Computed values

crystal, space group, system, theory, remark, E_surf [J/m²], experimental value
GeSi2C2Sn, Cm, "(010) slab, t_film = 3.4 Å", r2SCAN, doubtful: it includes the strain energy of another functional's geometry, 0.9, -
AgCuIn4, I422, "(100) surface, 13.5 Å film", PBE, doubtful: it includes the strain energy of another functional's geometry, 0.6, -
Hg4S2SeTe, Cm, "(010) slab, t_film = 8.6 Å", PBEsol, -, 0.1, -
greenockite (cadmium(II) sulfide), -, "(11-20) slab, t_film = 10.3 Å", r2SCAN, doubtful: it includes the strain energy of another functional's geometry, 0.4, -
InGa3As4, Cm, "(010) slab, t_film = 8.3 Å", revTPSS, doubtful: it includes the strain energy of another functional's geometry, 0.4, -
Pb3S2Se, I4/mmm, "(110) surface, 11.9 Å film", LAK, doubtful: it includes the strain energy of another functional's geometry, 0.1, -
wurtzite GaSb, P63mc, "(11-20) surface, 10.8 Å film", PBE, doubtful: it includes the strain energy of another functional's geometry, 0.4, -
half-Heusler yttrium platinum antimonide, -, "(110) slab, t_film = 11.5 Å", PBEsol, -, 1.3, -
TiMoN, I-4m2, "(100) slab, t_film = 4.2 Å", PBEsol, -, 2.0, -
TaNbAsP, Imm2, "(010) surface, 3.4 Å film", PBEsol, doubtful: it includes the strain energy of another functional's geometry, 2.1, -
hcp nickel, -, "(10-10) slab, t_film = 8.6 Å", PET-OMat-S (machine-learned potential), -, 2.1, Ni (Fm-3m): mean surface energy 2.28 J/m² (crystal-vapor)
wurtzite zinc monoselenide, -, "(10-10) slab, t_film = 6.9 Å", PBEsol, -, 0.4, "ZnSe (F-43m): surface energy 0.6 J/m² ((110) face, fracture energy, fracture experiments)"
tantalum(III) nitride, P-62m, "(10-10) slab, t_film = 16.3 Å", r2SCAN+SOC, -, 2.9, -
TiTaSi4, F222, "(110) slab, t_film = 4.1 Å", PET-OMat-S (machine-learned potential), -, 1.8, -
FeCo2Ni2, C2/m, "(100) slab, t_film = 14.2 Å", RPBE, doubtful: it includes the strain energy of another functional's geometry, 2.1, -
gamma-lithium metaaluminate, -, "(001) slab, t_film = 7.8 Å", RPBE, doubtful: it includes the strain energy of another functional's geometry, 1.7, -